Computed values

Calculations on Cd₂Al₄Ca₃ in P6̄2m with PBEsol yield a lowest zone-centre optic mode frequency (negative when imaginary) of 82.71 cm⁻¹, a phonon-limited in-plane resistivity ρab at room temperature of 36.25 μΩ cm, a phonon-limited resistivity along the c axis at room temperature of 18.69 μΩ cm, an e-ph coupling constant of 0.317 and a conduction-electron mean free path at room temperature of 7.979 nm.